DFT results

monoclinic zirconium(IV) oxide [P21/c], Nb_Zr-V_O pair, charge -2, spin 1/2, on the O site with 4 Zr at a mean 2.21 Å, about C1 symmetry, nucleus: Zr with 6 O at 2.02 to 2.35 Å, 3.13 Å from the atom with the most spin by PBEsol on HSE06 geometries (remark: not checked against measurements; the sign means little, as η is near 1) => CQ(⁹¹Zr) 20.9 MHz